First-principles data

r2SCAN meta-GGA gives the (101) surface of ZnGeAsP (space group I212121) a surface energy σ of 0.83 J m-2.

r2SCAN meta-GGA predicts that the (310) surface of ZnSc2S4 (space group Fd-3m) has a surface energy σ of 0.75 J m-2.

r2SCAN meta-GGA gives B$_4$VY(010) surface (space group Pbam, No. 55) a surface energy σ of 2.80 J m-2.

r²SCAN+rVV10 predicts that the (101) surface of orthorhombic perovskite TmRhO3 (remark: may be polar) has a surface energy σ of 2.39 J m-2.

DFT (PBEsol) gives LiNbO3-type zinc metastannate(10-14) surface (space group R3c, No. 161) (remark: may be polar) a surface energy σ of 1.44 J m-2.

r2SCAN meta-GGA gives the (101) surface of Cs5Te3 (space group I4/m) a surface energy σ of 0.20 J m-2.

r2SCAN meta-GGA predicts that MgPRh$_2$(110) surface (space group Pnma, No. 62) has a surface energy σ of 1.48 J m-2.

r2SCAN meta-GGA predicts that Fe$_3$GaSi$_2$(11-21) surface (space group P6/mmm, No. 191) has a surface energy σ of 2.12 J m-2.

r2SCAN meta-GGA predicts that the (102) surface of Mo5B3 (space group I4/mcm) has a surface energy σ of 3.09 J m-2.

r2SCAN meta-GGA predicts that S$_4$SiY$_5$(001) surface (space group I4/m, No. 87) has a surface energy σ of 0.73 J m-2.

r²SCAN+rVV10 predicts that Sc$_4$SiTe$_3$(121) surface (space group P2/c, No. 13) has a surface energy σ of 0.70 J m-2.

r²SCAN+rVV10 predicts that the (010) surface of SrMgF4 (space group Cmc21) has a surface energy σ of 0.57 J m-2.

r²SCAN+U predicts that the (0001) surface of MgHfBr6 (space group R3) has a surface energy σ of 0.02 J m-2.

r2SCAN meta-GGA gives the (001) surface of Mo5GaC2 (space group Immm) a surface energy σ of 2.52 J m-2.

r²SCAN+rVV10 gives HgMgP$_4$Si$_2$(110) surface (space group I-4, No. 82) a surface energy σ of 0.95 J m-2.

r2SCAN meta-GGA predicts that O$_6$SnV$_2$(10-12) surface (space group P-31m, No. 162) has a surface energy σ of 0.66 J m-2.

r2SCAN meta-GGA gives Hf$_6$RuSb$_2$(11-20) surface (space group P-62m, No. 189) a surface energy σ of 1.64 J m-2.

r2SCAN meta-GGA predicts that AlGa$_2$N$_3$(132) surface (space group Imm2, No. 44) has a surface energy σ of 2.20 J m-2.

r²SCAN+rVV10 predicts that the (310) surface of beta-Ti3Au (space group Pm-3n) has a surface energy σ of 2.44 J m-2.

r2SCAN meta-GGA gives hafnia(001) surface (space group P4$_2$/nmc, No. 137) a surface energy σ of 1.42 J m-2.

r²SCAN+rVV10 predicts that the (201) surface of La2InGe2 (space group P4/mbm) has a surface energy σ of 1.02 J m-2.

r²SCAN+rVV10 predicts that C$_2$NY$_6$(20-1) surface (space group C2/m, No. 12) has a surface energy σ of 0.99 J m-2.

r²SCAN+U gives orthorhombic bismuth chromite(010) surface (remark: may be polar) a surface energy σ of 1.26 J m-2.

r2SCAN meta-GGA gives O$_2$Te$_4$V$_3$(40-3) surface (space group C2/m, No. 12) a surface energy σ of 0.21 J m-2.